K3 Mg2 Pa1 Se6 (C2/m, No. 12)
functional: r2SCAN+rVV10
effective hole mass parallel to a: 0.86 mₑ
effective hole mass parallel to b: 0.92 mₑ
out-of-plane hole effective mass (⊥ ab): 14 mₑ

Ba3 H1 N3 Si1 (Cmce, No. 64)
functional: DFT (r2SCAN)
effective hole mass parallel to a: 0.80 mₑ
hole effective mass along [001]: 1.7 mₑ
effective hole mass parallel to b: 36 mₑ

Eu1 K1 Mn1 O3 (Cmcm, No. 63)
functional: r2SCAN+U
hole effective mass along [001]: 3.6 mₑ
effective hole mass parallel to b: 13 mₑ
effective hole mass parallel to a: 15 mₑ

K2 Rb1 Te4 U1 (P2/m, No. 10)
functional: r2SCAN+rVV10
hole effective mass at 8 degrees from the direction perpendicular to the ab plane: 1.1 mₑ
effective hole mass parallel to b: 1.1 mₑ
effective mass of holes at 8° to the a-axis: 1.4 mₑ

ZnCoO(PO4) (P-1)
functional: r2SCAN+U
hole eff. mass (3° from c): 0.73 mₑ
m*h (24° off [110]): 4.0 mₑ
m*h (12° off [11̄0]): 11 mₑ

Cs3 Np1 S8 Tb3 (R3̄m, No. 166)
functional: r2SCAN+rVV10
mh* (ab plane): 13 mₑ
hole effective mass along [001]: 12 mₑ

F4 O2 Rb2 Re1 (Cmc2₁, No. 36)
functional: DFT (r2SCAN)
effective hole mass parallel to a: 49 mₑ

As1 Ga1 Ge1 S1 (P3m1, No. 156)
functional: r2SCAN+rVV10
mh* (ab plane): 1.7 mₑ
hole effective mass along [001]: 0.16 mₑ

Ba2 Bi1 La1 O6 (C2/m, No. 12)
functional: DFT (r2SCAN)
hole eff. mass (4° from c): 2.6 mₑ
effective hole mass parallel to b: 2.9 mₑ
valence-band hole effective mass at an angle of 4° to the reciprocal axis a*: 6.2 mₑ

Ba1 Cd1 O1 Po1 (P6₃mc, No. 186)
functional: r2SCAN+rVV10
mh* (ab plane): 0.49 mₑ
hole effective mass along [001]: 5.1 mₑ

F6 H1 K2 Tl1 (P1̄, No. 2)
functional: DFT (r2SCAN)
m*h (4° off [11̄0]): 3.0 mₑ
valence-band hole effective mass at an angle of 29° to the reciprocal axis a*: 5.5 mₑ
hole effective mass at 4 degrees from the direction perpendicular to the ab plane: 45 mₑ

O12 P4 Ti1 (C2/c, No. 15)
functional: DFT (r2SCAN)
hole effective mass along [001]: 3.0 mₑ
effective hole mass parallel to b: 18 mₑ

Ag1 O12 P3 Sn2 (R3̄, No. 148)
functional: DFT (r2SCAN)
mh* (ab plane): 26 mₑ
hole effective mass along [001]: 30 mₑ

NaBaGaS3 (Pnma)
functional: DFT (r2SCAN)
hole effective mass along [001]: 0.30 mₑ
effective hole mass parallel to b: 3.4 mₑ

delta-yttrium sulfide
functional: DFT (r2SCAN)
effective mass of holes at 38° to the a-axis: 0.98 mₑ
effective hole mass parallel to b: 1.1 mₑ
hole effective mass at 38 degrees from the direction perpendicular to the ab plane: 2.5 mₑ

Cl2 O2 Pb2 Zn1 (C2/m, No. 12)
functional: r2SCAN+rVV10
effective hole mass parallel to b: 0.84 mₑ
valence-band hole effective mass at an angle of 15° to the reciprocal axis a*: 1.2 mₑ
hole eff. mass (15° from c): 1.9 mₑ